DFT results

Formula, Space group, Case, Theory, Remark, "Activation energy for Ta-vacancy-mediated diffusion at equilibrium under Ta-rich conditions, referenced to the most stable site [eV]", "Equilibrium activation energy for diffusion by the Ta vacancy mechanism, relative to its most stable site (N-rich limit) [eV]"
trigonal Ta2N, P-31m, "antimony impurity atoms dissolved, Δμi ≤ 0 and vacancy E_f ≥ 0 as the only bounds on the rich limits, no limits from other compounds", optB86b-vdW on r2SCAN geometries, the same calculation in r2SCAN missed its lab check; this route is in doubt, 5.47, 3.93
hexagonal TaN, P-62m, "vanadium impurity atoms dissolved, Δμi ≤ 0 and vacancy E_f ≥ 0 as the only bounds on the rich limits, no limits from other compounds", PBEsol on r2SCAN geometries, the same calculation in r2SCAN missed its lab check; may not be converged with the cell's size; this route is in doubt, 6.99, 4.30